Simulation summary

Ba3AuIn in Fmmm, no. 69 by DFT-r2SCAN → partial DOS of Ba 5d states at E_F per eV and Ba atom 0.76, partial DOS of Au 5d states at E_F per eV and Au atom 0.032, partial DOS of In 5s states at E_F per eV and In atom 0.039, partial DOS of In 5p states at E_F per eV and In atom 0.44
Rb2SeF6 in P-3m1 by DFT-r2SCAN → hole effective mass m_h* in the (001) plane 5.2 m_0, c-axis hole mass m_h,c 30 m_0
AgInZrTe3 in P2_1/m, no. 11 by r²SCAN+rVV10 → calculated band-gap energy 0.07 eV
Y3Au4Ga2 in C2/m by DFT-r2SCAN → interband ε_2 at 3 eV 7.7, interband ε_2 at 5 eV 8.2